DFT results

formula & space group & case & theory & mean radial shift ⟨Δr⟩ of the defect's first neighbours (negative if inward) [Å] & largest displacement of a host atom [Å] \\
\hline
ordered Mg$_{0.4}$Zn$_{0.6}$Se$_{0.8}$Te$_{0.2}$ & R3m & neutral magnesium vacancy ($\mathrm{V_{Mg}}$) (next to 1 Se and 3 Te), supercell size: 40 atoms & r2SCAN & -0.231 & 0.269 \\